Calculations on an O atom (neighbours Ga at 1.83 Å (which has 4 O), Zn at 1.93 Å (4 O), In at 2.14 Å (4 O); 2.96 Å from the defect) at an O vacancy holding one H (charge 0; as H on metal; the missing O was bonded to 2 In and 2 Zn; nearest metals Zn at 1.7 Å, Zn at 1.8 Å, Ga at 2.7 Å, In at 2.7 Å and Ga at 3.3 Å) in a-InGaZnO4 cooled at a rate of 270 × 10¹² K/s with r²SCAN (remark: a learned potential made the glass; it may ionize in a larger cell; this form is never the stable one in HSE06) yield a s-projected atomic spin population (PAW sphere) of 0.013 electrons and a p spin population ρp inside the atom's PAW sphere of 0.086 electrons.